Computed values

According to GGA-PBEsol, C GB diffusion, Σ13 (431)[1̄11] symmetric tilt boundary in bcc Mo (remark: the same calculation in r2SCAN missed its lab check) has an energy of the substitutional C above the most stable state of C there of 1.36 eV and an energy of the interstitial C above the most stable state of C there of 0.00 eV.